Calculated properties

a mean-field microkinetic model on rev-vdW-DF2 (worse than guessing on published processes) predicts that thermal atomic layer deposition of Ru on Ru(0001) using CpRu(CO)2Et and HCOOH (doses: 10 Pa for 2 s then 100 Pa for 10 s, with 5 s purges) (remark: this model missed its lab check; the model has no sink for the precursor's carbon, so any that stays limits growth; self-limited growth) has a net growth per cycle (GPC) of Ru at 400 °C of 2.9 atoms/nm².

a mean-field microkinetic model on r2SCAN+rVV10//rev-vdW-DF2 (worse than guessing on published processes) predicts that thermal ALD of RuSi on Ru/Si-terminated CsCl-type RuSi(110) from Ru(acac)3, then SiH3N(CH3)2 (doses: 10 Pa for 2 s then 100 Pa for 10 s, with 5 s purges, acac: acetylacetonate) (remark: this model missed its lab check; the model has no sink for the precursor's carbon, so any that stays limits growth; saturation is unsure, as dense layers rebuild the surface; no growth of RuSi, with solid SiO2 favoured; that may be false, as this functional puts deposition too far uphill) has a net growth per cycle (GPC) of Ru at 400 °C of 0.00 atoms/nm² and a net growth per cycle (GPC) of Si at 400 °C of 0.00 atoms/nm².